Simulation summary

## In-Zn-O in the amorphous phase (In:Zn at. ratio 1:3), O atom (bonded to 3 In and 1 Zn; 3.85 Å from the defect) at interstitial H (charge +1; as a hydroxyl; nearest metals Zn at 2.4 Å, In at 2.5 Å, Zn at 2.5 Å, In at 2.6 Å and Zn at 3.0 Å)
HSE06 on r2SCAN geometries results
remark: such values missed their lab check; a learned potential made the glass; the sign means little, as η is near 1
¹⁷O quadrupole coupling constant (C_Q): -1.86 MHz